Computed values

EAM (force field) gives TaCoPtAl (space group Pmma, orthorhombic) a volume of 15 Å^3/atom. PET-MAD-S 1.6 (machine-learned potential) predicts that SrMg2Au (space group Cmcm, orthorhombic) has a bulk modulus K of 38 GPa. r2SCAN+rVV10 gives ordered Cd0.5Hg0.5Se0.5S0.5 (space group R3m, rhombohedral) ((1,1) superlattice) (remark: doubtful: it includes the strain energy of another functional's geometry) a formation enthalpy of -0.4 eV/atom. hybrid DFT (HSE06) predicts that Sn3Pb3Se2Te4 (space group Pm, monoclinic) has a formation enthalpy of -0.4 eV/atom. MACE-MPA-0 (machine-learned potential) predicts that SrSe2Te (space group P-42_1m, tetragonal) has a volume of 29 Å^3/atom. DFT (LDA) predicts that Mg4Ta2Pd3Pt3 (space group P4/mmm, tetragonal) ((1,1) superlattice) has a DOS within ~0.4 eV of EF of 0.449 states/eV per atom. DFT (LDA) gives TiCoRhSi (space group Cmme, orthorhombic) ((1,1) superlattice) a DOS within ~0.4 eV of EF of 0.639 states/eV per atom and a largest atomic spin magnetic moment of 0.001 μB. DFT (r2SCAN) gives LaYCd6 (space group P4/mmm) (3 + 3 superlattice) (remark: doubtful: the k-mesh, or the interpolation on it, may be too coarse) a DOS within ~0.4 eV of EF of 0.348 states/eV per atom.